Calculated properties

La3IrGa3Sn2 in P-62m by r²SCAN => mean Bader charge (La) 1.39 e, mean Bader charge (Ir) -1.49 e, mean Bader charge (Ga) -0.08 e, mean Bader charge (Sn) -1.22 e
orthorhombic NiO₄VZn in C222₁, #20 by r2SCAN+U => mean Bader charge (Zn) 1.35 e, mean Bader charge (Ni) 1.32 e, mean Bader charge (V) 2.22 e, mean Bader charge (O) -1.22 e
tetragonal CuFeO in P4/nmm, #129 by r²SCAN => mean Bader charge (Cu) -0.01 e, mean Bader charge (Fe) 1.31 e, mean Bader charge (O) -1.30 e
monoclinic Co₂Cs₂O₆Pa in P2₁/m, #11 by r2SCAN+U => mean Bader charge (Cs) 0.85 e, mean Bader charge (Co) 1.36 e, mean Bader charge (Pa) 2.98 e, mean Bader charge (O) -1.23 e
monoclinic F₆KNa₂Rh in P2₁/c, #14 by r²SCAN => mean Bader charge (K) 0.90 e, mean Bader charge (Na) 0.91 e, mean Bader charge (Rh) 1.65 e, mean Bader charge (F) -0.73 e
Ca2MnF6 in P42/mnm by r2SCAN+U => mean Bader charge (Ca) 1.69 e, mean Bader charge (Mn) 1.66 e, mean Bader charge (F) -0.84 e
monoclinic Cs₂Cu₃F₁₂Ti in P2₁/c, #14 by r2SCAN+U => mean Bader charge (Cs) 0.95 e, mean Bader charge (Cu) 1.45 e, mean Bader charge (Ti) 2.58 e, mean Bader charge (F) -0.74 e
BaCoTaO5 in C2/c by r2SCAN+U => mean Bader charge (Ba) 1.62 e, mean Bader charge (Co) 1.66 e, mean Bader charge (Ta) 3.03 e, mean Bader charge (O) -1.26 e